Simulation summary

We ran MACE-MPA-0 (machine-learned potential) on Li5MoNAs2 (space group No. 123) and found that its bulk modulus is 61 GPa.

We ran PET-MAD-S 1.6 (machine-learned potential) on In2GaAsSb2 (space group No. 12) (C2 ordered phase, 50% dissimilar pairs) and found that its polycrystalline shear wave velocity is 1.754 km s⁻¹ and its Debye characteristic temperature from elastic data is 200.6 K.

When Ge5Si2C3 (space group Cm) is calculated with PET-MAD-S 1.6 (machine-learned potential) (remark: without LO-TO splitting), the top zone-centre optical mode is 1043 cm^-1.

When Pt2Al3 (space group No. 164) (under biaxial strain of -0.8% in the (0001) plane) is calculated with MACE-MPA-0 (machine-learned potential), the softest optical mode frequency at q = 0 (negative if unstable) is 101.0 cm^-1.

We ran PBE on Al3As2Sb (space group I-4m2) and found that its polycrystalline shear wave velocity is 3.091 km s⁻¹ and its Debye characteristic temperature from elastic data is 345.8 K.

When MoReS2Te2 (space group No. 44) (+2.4% (001) biaxial strain, out-of-plane dimension fixed) is calculated with r²SCAN, the nearest-neighbor distance averaged over all atoms is 2.507 Å, the minimum first-shell distance around Re is 2.345 Å and the longest Re bond length in the first coordination shell is 2.354 Å.

When MoRu (space group No. 123) is calculated with PBEsol, the DOS within ~0.2 eV of E_F is 1.040 states/eV per atom and the mean Fermi speed is 6.122 10⁵ m/s.

When PtNiGeSi (space group P4mm) is calculated with PBE, the ΔH_f is -0.32 eV/atom.